Calculated properties

* U2Os3Si5 (space group C2/c): DFT (r2SCAN) magnitude of ms(U) with SOC 1.86 Bohr magnetons
* Co3Ir (space group Pnma): DFT (r2SCAN) magnitude of ms(Ir) with SOC 0.54 Bohr magnetons, net spin magnetic moment including spin–orbit interaction 6.15 μB per formula unit
* Li2BaNpF8 (space group C2): DFT (r2SCAN) magnitude of ms(Np) with SOC 2.48 Bohr magnetons, net spin magnetic moment including spin–orbit interaction 2.87 μB per formula unit
* Ce4PuN5 (space group I4/mmm): DFT (r2SCAN) magnitude of ms(Ce) with SOC 0.54 Bohr magnetons, magnitude of ms(Pu) with SOC 4.15 Bohr magnetons, net spin magnetic moment including spin–orbit interaction 7.22 μB per formula unit
* Ac2U2O7 (space group Fd-3m): r2SCAN+U magnitude of ms(U) with SOC 1.55 Bohr magnetons
* Nb2V2W3 (space group C2/m): DFT (r2SCAN) magnitude of ms(V) with SOC 0.41 Bohr magnetons, net spin magnetic moment including spin–orbit interaction 0.85 μB per formula unit
* Ni8Pt2Sn (space group C2/m): DFT (r2SCAN) magnitude of ms(Pt) with SOC 0.29 Bohr magnetons, net spin magnetic moment including spin–orbit interaction 4.94 μB per formula unit
* KBiVCl6 (space group P-31c): r2SCAN+U+rVV10 magnitude of ms(V) with SOC 2.50 Bohr magnetons, net spin magnetic moment including spin–orbit interaction 2.99 μB per formula unit
* Rb3PaU2As6 (space group C2/m): r2SCAN+rVV10 magnitude of ms(U) with SOC 1.48 Bohr magnetons
* Li3Y3PaS8 (space group R-3m): DFT (r2SCAN) magnitude of ms(Pa) with SOC 0.79 Bohr magnetons, net spin magnetic moment including spin–orbit interaction 0.93 μB per formula unit
* Ra2VSe4 (space group P2_1/m): r2SCAN+rVV10 magnitude of ms(V) with SOC 0.97 Bohr magnetons
* PuPd6Hg (space group P4/mmm): DFT (r2SCAN) magnitude of ms(Pu) with SOC 3.88 Bohr magnetons
* URhSi (space group Pnma): DFT (r2SCAN) magnitude of ms(U) with SOC 2.05 Bohr magnetons
* Rb2InNpBr6 (space group P21/c): r2SCAN+U magnitude of ms(Np) with SOC 3.65 Bohr magnetons, net spin magnetic moment including spin–orbit interaction 3.88 μB per formula unit
* Ra2GdCu2CoO7 (space group Pmmm): r2SCAN+U magnitude of ms(Gd) with SOC 6.86 Bohr magnetons, magnitude of ms(Cu) with SOC 0.58 Bohr magnetons, magnitude of ms(Co) with SOC 1.69 Bohr magnetons
* HgNbI6 (space group C2/m): r2SCAN+rVV10 magnitude of ms(Nb) with SOC 0.64 Bohr magnetons
* Gd3CmZr4O14 (space group R-3m): DFT (r2SCAN) magnitude of ms(Gd) with SOC 6.82 Bohr magnetons, Cm spin moment magnitude (with SOC) 6.22 Bohr magnetons, net spin magnetic moment including spin–orbit interaction 14.08 μB per formula unit
* Sr2MnInTe5 (space group Cmc2_1): r2SCAN+rVV10 magnitude of ms(Mn) with SOC 4.22 Bohr magnetons, net spin magnetic moment including spin–orbit interaction 4.10 μB per formula unit
* Eu5Sn2As6 (space group Pbam): r2SCAN+rVV10 magnitude of ms(Eu) with SOC 6.78 Bohr magnetons, net spin magnetic moment including spin–orbit interaction 34.68 μB per formula unit
* MnTi2SbO8 (space group Cmmm): r2SCAN+U magnitude of ms(Mn) with SOC 3.36 Bohr magnetons
* Pb2PuI6 (space group C2/m): r2SCAN+rVV10 magnitude of ms(Pu) with SOC 5.30 Bohr magnetons, net spin magnetic moment including spin–orbit interaction 5.61 μB per formula unit
* BaPdIO6 (space group C2): DFT (r2SCAN) magnitude of ms(Pd) with SOC 0.54 Bohr magnetons
* AgTeO4 (space group P2/m): r2SCAN+rVV10 magnitude of ms(Ag) with SOC 0.44 Bohr magnetons
* HfTaRu2 (space group Fm-3m): DFT (r2SCAN) magnitude of ms(Ru) with SOC 0.17 Bohr magnetons, net spin magnetic moment including spin–orbit interaction 0.27 μB per formula unit